Simulation summary

## tetragonal Al4In2LuY (P4/mmm)
HSE06 results
average volume per atom: 20.5 Å^3/atom

## MnTiVSe4 (Cm), spins parallel
PBEsol results
average volume per atom: 17.9 Å^3/atom

## CoGaAl2 (Cmcm)
MACE-MPA-0 (machine-learned potential) results
average volume per atom: 14.1 Å^3/atom

## trigonal WHfSe4 (P-3m1)
optB88-vdW results
average volume per atom: 23.7 Å^3/atom